DFT results

hybrid DFT (HSE06) run on Cu₂SiSe₃ (space group Imm2), 1 GPa finished: cell volume per atom = 20.7 Å3/atom
DFT (r2SCAN) run on ZrNbAs₂ (space group P6̄m2) finished: formation energy per atom = -0.94 eV atom⁻¹
DFT (PBEsol) run on TaMoIr2 (space group I-4m2) finished: Debye temperature from elastic constants = 380.5 K
r²SCAN+D3(BJ) run on monoclinic GaTe (space group C2/m), +1.5% uniaxial strain along [010] finished: calculated smallest valence-to-conduction band gap at the same k-point = 1.210 eV [lab value: unstrained GaTe (C2/m): band gap 1.69 eV (298 K)]
DFT (r2SCAN) run on L21 MnPd₂In, 5 GPa finished: near-Fermi-level density of states (DOS, window half-width ≈ 0.2 eV) = 0.401 states/eV per atom, avg. Fermi velocity vF = 8.570 10⁵ m/s, DOS spin polarization near EF = -18.01 %, highest spin moment of any atom = 4.258 μB [lab value: MnPd2In (cubic, Fm-3m) at ambient pressure: ordered moment 4.3 μB (for Mn, 4.2 K)]
DFT (PBEsol) run on RaMgPH (space group P3m1), (0001) biaxial strain, ε = -1% finished: calculated smallest valence-to-conduction band gap at the same k-point = 2.276 eV
MGGAC run on MgSc₂SiO₆ (space group R3) finished: average electron effective mass = 2.61 m_0
DFT (r2SCAN) run on AgNbMoAl (space group P4mm) finished: calculated density = 7.937 g/cc, nearest-neighbor distance averaged over all atoms = 2.677 Å, length of lattice vector a = 3.350 Å, unit-cell parameter c = 6.033 Å, Ag-site bond length averaged over the 14 nearest neighbours = 3.027 Å
PBEsol+SOC run on RbTaO3 (space group Pm-3m) finished: calculated smallest valence-to-conduction band gap at the same k-point = 2.271 eV
hybrid DFT (HSE06) run on Mg₆ZnO₇ (space group R3̄m) finished: calculated smallest valence-to-conduction band gap at the same k-point = 5.399 eV
DFT (PBEsol) run on Ti₄Pt₄In₂BiSb (space group I4̄), [110] axis strained uniaxially by +4.5% finished: frequency of the lowest Γ-point optical mode (negative values denote imaginary frequencies) = 66.79 1/cm
BEEF-vdW run on La2InCu (space group Fm-3m) finished: near-Fermi-level density of states (DOS, window half-width ≈ 0.2 eV) = 1.119 states/eV per atom, avg. Fermi velocity vF = 2.382 10⁵ m/s, modulus of rigidity (Hill average) = 14.47 GPa, Young's modulus E in the Hill approximation = 39.40 GPa, elastic modulus C11 = 61.42 GPa, elastic modulus C12 = 40.19 GPa
DFT (r2SCAN) run on BaSrMg₂SeS₃ (space group Pmm2) finished: calculated density = 3.691 g/cc, nearest-neighbor distance averaged over all atoms = 2.662 Å, length of lattice vector a = 4.172 Å, unit cell dimension b = 5.066 Å, unit-cell parameter c = 9.551 Å, mean Ba–neighbor distance (7 nearest neighbors) = 3.267 Å
DFT (PBEsol) run on NaCl-type zirconium monosulfide (remark: without LO-TO splitting) finished: highest-frequency Γ mode without LO–TO splitting = 261 1/cm
hybrid DFT (HSE06) run on In3S2 (space group R-3m) finished: calculated band gap = 0.00 eV
DFT (r2SCAN) run on cuprite cuprous oxide, [110] axis strained uniaxially by +1.5% finished: frequency of the lowest Γ-point optical mode (negative values denote imaginary frequencies) = 71.17 1/cm